Calculated properties

The N-H pair (N_{P}–H_{i}) in InP (charge 0, spin 1/2, about C3v symmetry, nucleus: In with 4 P at 2.55 to 2.56 Å, 4.07 Å from the atom with the most spin, mean of 3 alike) was studied in r2SCAN on HSE06 geometries (remark: the isotropic part lacks core polarization; in a test radical the isotropic part was over 25% off the all-electron value), where its Fermi contact hyperfine parameter a of ¹¹⁵In equals 165 MHz and its anisotropic ¹¹⁵In hyperfine interaction constant b (A∥ = a + 2b) equals 6.97 MHz. In replacing Zr (In_{Zr}) in monoclinic ZrO2 (charge 0, spin 1/2, about C1 symmetry, nucleus: In with 6 O at 2.10 to 2.36 Å, part of the defect, 2.5 Å from the atom with the most spin) was studied in DD-PBE0 on HSE06 geometries (remark: a lower, rearranged state exists; the isotropic part lacks core polarization), where its Fermi contact hyperfine parameter a of ¹¹⁵In equals -123 MHz and its anisotropic ¹¹⁵In hyperfine interaction constant b (A∥ = a + 2b) equals 2.48 MHz. Within HSE, the N-N pair (N_{O}–N_{O}) in monoclinic InGaZnO4 (space group P2/m, no. 10) (Ga and Zn ordered in rows, charge -1, spin 1/2, on the O site with 2 Ga and 2 Zn at a mean 2.03 Å and the O site with 2 Ga and 2 Zn at a mean 2.03 Å, about C1 symmetry, nucleus: In with 6 O at 2.15 to 2.22 Å, 3.23 Å from the atom with the most spin) (remark: the isotropic part lacks core polarization) is found to have a Fermi contact hyperfine parameter a of ¹¹⁵In of -25.9 MHz and an anisotropic ¹¹⁵In hyperfine interaction constant b (A∥ = a + 2b) of -0.25 MHz. Within PBEsol on HSE06 geometries, P replacing O (P_{O}) in bixbyite In2O3 (space group Ia-3, no. 206) (charge +2, spin 1/2, about C1 symmetry, nucleus: In with 4 O at 2.07 to 2.17 Å and 1 P at 2.36 Å, 2.36 Å from the atom with the most spin) (remark: this charge is never the stable one; the isotropic part lacks core polarization) is found to have a Fermi contact hyperfine parameter a of ¹¹⁵In of -72.9 MHz and an anisotropic ¹¹⁵In hyperfine interaction constant b (A∥ = a + 2b) of 4.97 MHz. The In-S pair (In_{Ge}–S_{Ge}) in Ge (at the measured lattice, charge 0, spin 1/2, about C3v symmetry, nucleus: In with 3 Ge at 2.56 Å and 1 S at 2.65 Å, part of the defect, 4.03 Å from the atom with the most spin) was studied in PBEsol on HSE06 geometries (remark: the cell is far too small for this state; sensitive to the k-mesh; rough, as it's sensitive to the k-mesh; the isotropic part lacks core polarization), where its Fermi contact hyperfine parameter a of ¹¹⁵In equals 52.5 MHz and its anisotropic ¹¹⁵In hyperfine interaction constant b (A∥ = a + 2b) equals 1.64 MHz.